Computed values

| compound | space group | method | N(E) within ~0.4 eV of E_F [states/eV per atom] |
|---|---|---|---|
| trigonal AgCu2Au | P3m1, #156 | GGA-PBEsol | 0.298 |
| rocksalt HfN | Fm-3m, #225 | revTPSS | 0.296 |
| WC-type TaC | - | BLYP | 0.767 |
| rhombohedral Pt3Pb2TeS | R3m, #160 | GGA-PBE | 0.300 |